First-principles data

Task: estimate the DFT-HSE06 result for NaBiF4 (space group P4/mmm).
Answer: calculated direct band gap 6.49 eV

Q: What does DFT-HSE06 give for MgZnSi (space group F-43m)?
A: The enthalpy of formation is 0.0 eV/atom.

Task: estimate the r2SCAN+rVV10 result for SnSrP2S6 (space group P21).
Answer: total magnetic moment per atom 0.0 Bohr magnetons per atom

Task: estimate the r2SCAN, for the best-conducting or the mean polarisation result for Zn2AuNa (space group Fm-3m).
Answer: energy of the lowest-lying plasmon mode for the most conducting or the mean polarization 9.56 eV